Calculated properties

With transition-state theory on ωB97M-V//r2SCAN+rVV10, we obtain for the reaction C6H9* + H2O → BuCCH + OH* at a full inhibitor layer of 1-hexyne (bound by BuCCH + OH* → C6H9* + H2O; 5.0 per nm²) on a-HfO$_{2}$ (6.7 OH/nm²) (1.19 nm² cell, gas at 10 Pa) (remark: r2SCAN+rVV10 missed its lab check on layers' densities and losses; one patch of a glass that a learned potential made; other bonds change too; the loss may only thin the layer; the reference surface relaxed to a lower form) a lg(r$_{net}$ / s⁻¹) per site, competing pathways excluded, T = 150 °C of 0.6, a lg(r$_{net}$ / s⁻¹) per site, competing pathways excluded, T = 250 °C of 0.7, a lg(r$_{net}$ / s⁻¹) per site, competing pathways excluded, T = 350 °C of 0.8 and a lg(r$_{net}$ / s⁻¹) per site, competing pathways excluded, T = 450 °C of 0.8.